With r2SCAN meta-GGA, we obtain for orthorhombic V12CrSn3 [Pmmm, #47] an abs(m_spin) on Cr (SOC) of 1.81 μ_B.

With r2SCAN meta-GGA, we obtain for Gd5Sn3 [P63/mcm] an abs(m_spin) on Sn (SOC) of 0.16 μ_B and a total spin moment M_spin with spin–orbit coupling (SOC) of 37.97 μB per formula unit.

With r2SCAN meta-GGA, we obtain for monoclinic Hf2Cr3Mn [C2/m, #12] an abs(m_spin) on Cr (SOC) of 2.47 μ_B, an abs(m_spin) on Mn (SOC) of 2.91 μ_B and a total spin moment M_spin with spin–orbit coupling (SOC) of 0.06 μB per formula unit.

Calculations on Cs3PtO2 [Pnnm] with r2SCAN+rVV10 yield an abs(m_spin) on Pt (SOC) of 0.32 μ_B and an abs(m_spin) on O (SOC) of 0.17 μ_B.

With r2SCAN+rVV10, we obtain for orthorhombic RaGdAgSe3 [Cmcm, #63] an abs(m_spin) on Gd (SOC) of 6.96 μ_B.

With r2SCAN meta-GGA, we obtain for orthorhombic NiIrPt2 [Cmmm, #65] an abs(m_spin) on Ni (SOC) of 1.07 μ_B, an abs(m_spin) on Ir (SOC) of 0.21 μ_B, an abs(m_spin) on Pt (SOC) of 0.16 μ_B and a total spin moment M_spin with spin–orbit coupling (SOC) of 1.53 μB per formula unit.

With r2SCAN meta-GGA, we obtain for monoclinic Sr2GdBiO6 [P2_1/c, #14] an abs(m_spin) on Gd (SOC) of 6.81 μ_B.

With r2SCAN meta-GGA, we obtain for orthorhombic Ce3Pb4Sn3 [Cmmm, #65] an abs(m_spin) on Ce (SOC) of 1.01 μ_B and a total spin moment M_spin with spin–orbit coupling (SOC) of 1.18 μB per formula unit.